Computed values

[DFT (r2SCAN)] SrMg2Pt2 (I4/mmm): calculated E_g = 0.00 eV
[hybrid DFT (HSE06)] tetragonal Cs3ZnH5 (I4/mcm, #140): calculated E_g = 3.62 eV
[DFT (r2SCAN)] tetragonal LuZn3Ga (I4mm, #107): lowest optical phonon frequency = 78 1/cm, highest Γ-point phonon frequency without LO–TO splitting = 265 1/cm, lutetium vibration frequency with the remaining atoms frozen = 76 1/cm
[r²SCAN with independent particles and G0W0's gap, where absorption reaches 1 per μm] InSn2F5 (P-1), gap: G0W0, wavelength: 589, thickness: 500 (remark: by direct transitions alone, 0.28 eV above the indirect gap): photon energy at which the absorption coefficient reaches 1 μm⁻¹ = 5.04 eV
[DFT (r2SCAN)] cubic Mg2PdZn (Fm-3m, #225): ρ_calc = 5.60 g/cm³, energy above the convex hull of competing phases = 54 meV atom⁻¹, cohesive energy per atom = 2.67 eV/atom, density of states at the Fermi energy = 0.28 per eV per atom
[DFT (r2SCAN)] LiCdInO3 (Imm2): ΔH_f = -1.69 eV/atom
[isotropic Eliashberg theory in PBEsol] A15 Ti3Hg (Pm-3n): superconducting transition temperature from isotropic Eliashberg theory = 0.0 K
[DFT (r2SCAN)] orthorhombic Na3Y(BO3)2 (Pnma, #62): total magnetic moment per atom = 0.00 μB/atom
[a calculation of effective masses (r²SCAN on HSE06's structure, without spin-orbit coupling)] monoclinic Ba2PbTeO6 (C2/m, #12): average hole effective mass (r2SCAN) = 0.92 m_e, electron DOS mass = 0.52 m_e, electron effective mass in the lightest direction = 0.43 m_e, heaviest principal electron mass = 0.48 m_e, energy of the next band above the CBM at the same k-point, relative to the CBM = 2.42 eV, valence-band DOS effective mass = 1.84 m_e
[hybrid DFT (HSE06)] orthorhombic SnO (Pca21, #29): calculated smallest direct band-gap energy E_g,dir = 3.00 eV; vs expt.: SnO (P4/nmm): smallest direct gap 2.27 eV
[DFT-PBEsol] cubic Lu2NiRu (Fm-3m, #225): cell volume per atom = 17.4 Å³ per atom
[r²SCAN+U] Li7Mn2O6F3 (C2/m) (remark: the magnetic order is undecided): total magnetic moment per atom = 0.00 μB/atom
[DFT (r2SCAN)] trigonal NiIrBeB (P3m1, #156): ΔH_f = -0.26 eV/atom
[DFT (r2SCAN)] orthorhombic Tl2PtBr4 (Cmmm, #65): main component V_zz of the bromine EFG tensor = 38.14 10²¹ V/m², bromine quadrupole asymmetry parameter = 0.12, ⁷⁹Br NQR frequency = 142.7 MHz, ⁷⁹Br quadrupolar coupling constant C_Q = 284.7 MHz
[PET-MAD, by classical dynamics at 300 K] orthorhombic InTa2S4 (Imm2, #44), temperature: 1200: linear expansion coefficient α at 300 K from uMLIP molecular dynamics = 20.0 10⁻⁶/K
[DFT (r2SCAN)] half-Heusler HfCoSb (F-43m, #216): largest principal effective mass of holes = 1.21 m_e, energy separation between the highest and second-highest valence bands at the VBM k-point = 0.00 eV, minimum energy separation to the next conduction band for states near the CBM = 1.10 eV, minimum energy spacing between the highest and second-highest valence bands near the band edge = 0.00 eV
[DFT (r2SCAN)] tetragonal RbNi2P2 (I4/mmm, #139): phonon-limited resistivity at 300 K along the most conductive direction (r2SCAN) = 19.39 μΩ cm, maximum-to-minimum directional resistivity ratio from the r²SCAN functional = 33.50, r2SCAN electron-phonon resistivity at 77 K in the Ziman approximation = 4.68 μΩ cm, phonon-limited (1/ρ)(dρ/dT) at T = 300 K from r2SCAN = 0.367 % per K, Drude relaxation time at 300 K (r2SCAN) = 7.5 fs, intraband plasma energy at the r2SCAN level = 4.77 eV
[r²SCAN, of the electrons alone, at long wavelengths] tetragonal Na4SnS4 (P-421c, #114): birefringence = 0.025, refractive index (RI) = 1.965
[at 1550 nm, r²SCAN carried to HSE06's gap by Miller's rule] Zn(IO3)2 (P21): NLO coefficient d at 1550 nm for parallel fundamental and second-harmonic polarizations in the optimum orientation = 7.80 pm/V, d_powder(1550 nm) = 6.14 pm/V, nonlinear optical figure of merit d²/n³ for phase matching at 1550 nm = 1.16 pm²/V², largest effective NLO coefficient among phase-matching directions at 1550 nm = 2.86 pm/V
[optB86b-vdW] orthorhombic TlC2N3 (Cmcm, #63): ρ_calc = 4.46 g/cm³, energy above the convex hull of competing phases = 277 meV atom⁻¹
[DFT (r2SCAN)] tetragonal TiTa8 (I4/mmm, #139): ρ_calc = 15.40 g/cm³, cohesive energy per atom = 7.56 eV/atom, density of states at the Fermi energy = 1.52 per eV per atom
[DFT (r2SCAN)] hexagonal BaPtSb (P-6m2, #187): phonon-limited resistivity at 300 K along the most conductive direction (r2SCAN) = 30.21 μΩ cm, maximum-to-minimum directional resistivity ratio from the r²SCAN functional = 11.88, r2SCAN electron-phonon resistivity at 77 K in the Ziman approximation = 9.79 μΩ cm, phonon-limited (1/ρ)(dρ/dT) at T = 300 K from r2SCAN = 0.34 % per K, Drude relaxation time at 300 K (r2SCAN) = 6.1 fs, intraband plasma energy at the r2SCAN level = 4.30 eV
[PBEsol, harmonic] tetragonal TiNb2Ge2 (P4/mbm, #127), element: Ge: lowest non-acoustic phonon frequency at Γ using the PBEsol functional (negative values denote imaginary modes) = 109 1/cm, ω_max(Γ) (PBEsol, no NAC) = 323 1/cm, lowest phonon frequency at cell-doubling q-points (PBEsol, negative if imaginary) = 83 1/cm, largest imaginary phonon frequency from PBEsol (shown as negative, 0 if none) = 0 1/cm, maximum lattice vibrational frequency at the PBEsol level = 323 1/cm, average phonon frequency (PBEsol) = 208 1/cm
[r²SCAN+rVV10] Y4CdCl12 (C2/m): ΔH_f = -2.45 eV/atom